DFT results

Formula; System; Theory; Remark; Result
wurtzite ZnO; Ag_Zn–Na_Zn pair, q = 0, S = 1, approx. Cs point group; r2SCAN on HSE06 geometries; -; "net spin on all the Ag atoms 0.54 electrons; net spin on all the Na atoms 0.00 electrons; net spin on all the O atoms 1.33 electrons; net spin on all the Zn atoms 0.14 electrons"
diamond-cubic Ge; point defect Ag_Ge, experimental lattice parameters, q = -2, S = 1/2, approximately Cs symmetry; r2SCAN on HSE06 geometries; "probably depends on the cell's size; sensitive to the k-mesh"; "net spin on all the Ag atoms 0.13 electrons; net spin on all the Ge atoms 0.87 electrons"
c-Si; Ag_Si–H_i pair, charge state 0, S = 1, approximately C_3v symmetry; DD-PBE0 on HSE06 geometries; not fully relaxed; "net spin on all the Ag atoms 0.25 electrons; net spin on all the H atoms 0.04 electrons; net spin on all the Si atoms 1.72 electrons"
β-Si3N4; point defect Ag_i, q = -2, S = 1/2, approximate Cs symmetry; r2SCAN on HSE06 geometries; this charge is never the stable one; "net spin on all the Ag atoms 0.14 electrons; net spin on all the N atoms 0.36 electrons; net spin on all the Si atoms 0.51 electrons"
β-SiC; point defect Ag_Si, 3C host, spin-1/2 center in the -2 charge state, symmetry close to C_3v; PBEsol on HSE06 geometries; a mean over unlike nuclei or directions; "net spin on all the Ag atoms 0.17 electrons; net spin on all the C atoms 0.74 electrons; net spin on all the Si atoms 0.09 electrons"